{"compound": "C-doped Σ5 (210)[001] symmetric tilt grain boundary of bcc Mo", "system": "one solute per 0.89 nm² of boundary area", "method": "r2SCAN", "remark": "only its sign was checked against measurements", "Rice-Wang change in cleavage work per impurity atom (negative when embrittling), impurity at its minimum-energy site on either cleaved surface [eV]": -0.20, "change in work of separation per unit area (solute at its most stable site on either fracture surface) [J/m^2]": -0.04}